Computed values

formula, space group, system, method, volume per atom [Å^3/atom]
Ga2NP, P3m1, -3% biaxial strain in the (0001) plane, PET-OMAD-S (machine-learned potential), 14.8
Co3InN, No. 221, -, RPBE, 11.7
CuPt-ordered InAlP2, R3m, +1.5% uniaxial strain along [11-20], GFN1-xTB (tight binding), 23.9
Hg2SeTe, No. 156, +1% uniaxial strain along [11-20], SevenNet-0 (machine-learned potential), 34.0